[PBEsol] YInSe3 (P21/m), (100) surface, 7.0 Å film: surface energy per unit area = 0.2 J/m²
[r2SCAN] BaCaSb (P4/nmm, No. 129), (100) face, 7.4 Å film: surface energy per unit area = 0.5 J/m²
[MACE-MPA-0 (machine-learned potential)] AcScTeO6 (P312), (11-20) surface, 10.7 Å film: surface energy per unit area = 1.1 J/m²
[r²SCAN+D3(BJ)-ATM] AuCu (I41/amd, No. 141), (101) face, 10.3 Å film: surface energy per unit area = 1.7 J/m²
[r2SCAN] CHf2Se (R3m, No. 160), (11-20) face, 5.1 Å film: surface energy per unit area = 2.1 J/m²
[HSE06] AgMnZn (P4/nmm, No. 129), (110) face, 5.9 Å film (remark: doubtful: it includes the strain energy of another functional's geometry): surface energy per unit area = 1.4 J/m²
[MACE-MPA-0 (machine-learned potential)] CaPd4Bi2 (P42/mnm), (100) surface, 4.0 Å film: surface energy per unit area = 0.9 J/m²
[PBEsol] Ge2Ni3Pd3Si (P-62m, No. 189), (10-10) face, 5.4 Å film: surface energy per unit area = 1.7 J/m²
[r2SCAN] RbCdIrCl6 (P312), (11-20) surface, 6.5 Å film: surface energy per unit area = 0.4 J/m²
[r²SCAN+SOC] AgCu2Sb2Sr (P-3m1, No. 164), (10-10) face, 11.4 Å film (remark: doubtful: it includes the strain energy of another functional's geometry): surface energy per unit area = 0.7 J/m²
[r²SCAN+rVV10] Sn2NiF6 (P-3), (10-10) surface, 5.1 Å film (remark: doubtful: it includes the strain energy of another functional's geometry): surface energy per unit area = 0.3 J/m²
[r²SCAN+SOC] Au6RhZr2 (C2/m, No. 12), (010) face, 5.8 Å film (remark: doubtful: it includes the strain energy of another functional's geometry): surface energy per unit area = 1.6 J/m²
[r2SCAN] NbRu3Ti2 (P4/mmm, No. 123), (101) face, 8.7 Å film: surface energy per unit area = 2.9 J/m²
[HISS] AsGa2InSb2 (Imm2, No. 44), (100) face, 8.6 Å film (remark: doubtful: it includes the strain energy of another functional's geometry): surface energy per unit area = 0.6 J/m²
[r2SCAN] Nb2Si6Ti (C222, No. 21), (001) face, 6.6 Å film: surface energy per unit area = 2.3 J/m²
[HSE06] Mo4Ta2TiW2 (C2/m, No. 12), (100) face, 6.4 Å film (remark: doubtful: it includes the strain energy of another functional's geometry): surface energy per unit area = 3.5 J/m²